DFT results

r2SCAN on HSE06 geometries predicts that the Zn_Ga-Fe_Ga associate in beta-Ga2O3 (net charge -1, electron spin 5/2, host Ga sites with 4 bonds to O averaging 1.84 Å and 6 averaging 2.00 Å, symmetry close to C1) has a net spin on all the Fe atoms of 4.17 electrons, a net spin on all the Ga atoms of 0.04 electrons, a net spin on all the O atoms of 0.78 electrons and a net spin on all the Zn atoms of 0.01 electrons.